Calculated properties

- Fe (iron) [#225], (111) slab, 7.9 Å thin film: rMS-RPBEl (remark: doubtful) E_vac − EF 4.41 eV [experiment: Fe (bcc, Im-3m): work function = 4.81 eV (single crystal, (111) face, photoemission)]
- scandium gold silicide ScAuSi [#187], (11-20) slab, 4.2 Å thin film: v2-sregTM E_vac − EF 4.44 eV